First-principles data

Experimentally, bulk Zr3N4 (cubic Th3P4 type, I-43d) has a band gap of 1.6 eV (direct; spectroscopy combined with theory, soft X-ray spectroscopy). The (11-20) face of Zr3N4 in No. 166 (8.5-Å-thick slab) was studied in HSE06, where its theoretical E_gap equals 1.80 eV. Within r2SCAN, the (110) face of TiIrO4 in No. 109 (4.6-Å-thick slab) is found to have a theoretical E_gap of 0.00 eV. Mn3FeC4 in Pmm2 was studied in PBEsol+DMFT, where its theoretical E_gap equals 0.00 eV. The (110) face of ordered PbS0.6Se0.4 in No. 139 (12.0-Å-thick slab) was studied in HSE06, where its theoretical E_gap equals 1.78 eV. The (110) surface of Pb5Se4Te in I4/mmm (12.4 Å film) was studied in LDA, where its theoretical E_gap equals 0.79 eV. The (10-10) face of SrNi2Ge in No. 166 (9.4-Å-thick slab) was studied in HSE06, where its theoretical E_gap equals 0.00 eV. A nanosheet of Ge2Si10H3 (fluorine replacing the outermost hydrogen) was studied in PBEsol, where its theoretical E_gap equals 0.45 eV. Within HSE06, the (100) face of LaTi2Ga4 in No. 139 (10.3-Å-thick slab) is found to have a theoretical E_gap of 0.00 eV. Within HSE06, the (100) surface of Zn3SSeTe in Imm2 (8.1 Å film) is found to have a theoretical E_gap of 2.45 eV. RhAuCuZn in No. 216 was studied in HSE06, where its theoretical E_gap equals 0.00 eV. Within PBEsol, the (010) face of Cs2BeO2 in No. 12 (11.7-Å-thick slab) is found to have a theoretical E_gap of 2.08 eV. LiTiRhPb in No. 216 was studied in ωB97X, where its theoretical E_gap equals 5.29 eV. In experiments on Zr2Si (tetragonal, I4/mcm), the band gap is 0 eV (metallic, no gap). Zr2Si in I4/mmm was studied in r2SCAN, where its theoretical E_gap equals 0.00 eV. Within r2SCAN, BiLaO3 in No. 161 is found to have a theoretical E_gap of 3.67 eV. Within MN12-SX, CsTlK2S2 in Pmn21 is found to have a theoretical E_gap of 2.36 eV. The (10-10) face of Ti6CuGa2 in No. 189 (18.8-Å-thick slab) was studied in HSEsol, where its theoretical E_gap equals 0.00 eV. Within HISS+SOC, the (110) surface of MgY2Au in P4/mmm (10.4 Å film) is found to have a theoretical E_gap of 0.00 eV. Ga4PAs2Sb in No. 82 was studied in GW (G0W0@r2SCAN), where its theoretical E_gap equals 1.31 eV. Within DD-PBE0, RbKScSbTe4 in No. 10 is found to have a theoretical E_gap of 1.60 eV. Within PBEsol, the (10-10) face of HfPdSi in No. 189 (7.6-Å-thick slab) is found to have a theoretical E_gap of 0.00 eV. Sc5Au4In in P4/mmm was studied in HSE06, where its theoretical E_gap equals 0.00 eV. Within HSE06, MgZr3Pt2PdAl2 in No. 38 is found to have a theoretical E_gap of 0.00 eV. Within HSE12, Cd4SSe2Te in No. 38 is found to have a theoretical E_gap of 1.42 eV. Within PBEsol+DMFT, the (100) face of ErMn2Ge2 in No. 139 (3.9-Å-thick slab) (remark: 4f levels left out) is found to have a theoretical E_gap of 0.00 eV.